{"formula": "C14H12O5", "sg": "#2", "xc": "r2SCAN+rVV10", "elastic constant (C44) [GPa]": 12.0, "elastic constant (C55) [GPa]": 6.3, "elastic constant (C66) [GPa]": 13.1, "elastic constant (C14) [GPa]": -3.5, "elastic constant (C15) [GPa]": -0.5, "elastic constant (C16) [GPa]": 3.8}
{"formula": "Ag2HgSnSe3S", "sg": "#8", "xc": "r2SCAN+rVV10", "elastic constant (C46) [GPa]": -0.7}
{"formula": "SmPdAs", "sg": "#186", "xc": "r2SCAN meta-GGA", "elastic constant (C11) [GPa]": 198, "elastic constant (C12) [GPa]": 111, "elastic constant (C13) [GPa]": 66.6, "elastic constant (C33) [GPa]": 120, "elastic constant (C44) [GPa]": 41.4}
{"formula": "Pd9Au2Bi", "sg": "#123", "xc": "r2SCAN meta-GGA", "elastic constant (C11) [GPa]": 195, "elastic constant (C12) [GPa]": 145, "elastic constant (C13) [GPa]": 152, "elastic constant (C33) [GPa]": 191, "elastic constant (C44) [GPa]": 68.2, "elastic constant (C66) [GPa]": 48.5}